Computed values

[r2SCAN] Lu2Ru (space group I4/mmm): volume per atom = 23 Å³ per atom
[r2SCAN] In2O6W (space group P321), (10-11) facet (remark: may be polar): surface energy σ = 1.5 J/m2
[PBEsol] B4Sn2Ti3 (space group P-3m1): ρ_calc = 6.28 g/cm³, formation energy ΔEcp relative to the most competing phases = 72 meV per atom, density of states at the Fermi level = 0.28 per eV per atom
[r2SCAN] CsFeOsSc4Te2 (space group P4/mmm): volume per atom = 27 Å³ per atom